When tetragonal CaNbNO₂ [P4mm] is calculated with RPA@r2SCAN, the E_form is -2.37 eV atom⁻¹.